{"compound": "MoB2S4", "space_group": "#156", "method": "G₀W₀@r²SCAN, before the exciton", "computed QP gap Eg (G₀W₀, no e–h interaction) [eV]": 2.08}
{"compound": "CsRbMgGeTe4", "space_group": "#5", "method": "G₀W₀@r²SCAN, before the exciton", "computed QP gap Eg (G₀W₀, no e–h interaction) [eV]": 2.61}
{"compound": "Be2GeS4", "space_group": "#121", "method": "G₀W₀@r²SCAN, before the exciton", "computed QP gap Eg (G₀W₀, no e–h interaction) [eV]": 3.66}
{"compound": "ZnAlSbTe", "space_group": "Pmn21", "method": "G₀W₀@r²SCAN, before the exciton", "computed QP gap Eg (G₀W₀, no e–h interaction) [eV]": 2.35}
{"compound": "Sn23O44", "space_group": "#10", "method": "G₀W₀@r²SCAN, before the exciton", "computed QP gap Eg (G₀W₀, no e–h interaction) [eV]": 1.98}
{"compound": "(Se2S2)(SO3F)2", "space_group": "#2", "method": "G₀W₀@r²SCAN, before the exciton", "computed QP gap Eg (G₀W₀, no e–h interaction) [eV]": 3.56}